r²SCAN gives HgCo₂O₄ (Fd3̄m) (without spin polarization) a ρ of 8.53 g/cc and a crystal binding energy relative to isolated atoms of 4.06 eV atom⁻¹.
r2SCAN+U+rVV10 gives pyroxene NaMnGe₂O₆ a ρ of 4.64 g/cc.
r2SCAN+U predicts that LiVF₃ (Cmc2₁) has a ρ of 3.40 g/cc and an energy above the convex hull of competing phases of 26 meV/atom.
GGA-PBE gives Ba₃Er₄O₉ (R32) a ρ of 7.52 g/cc and an energy above the convex hull of competing phases of 7 meV/atom.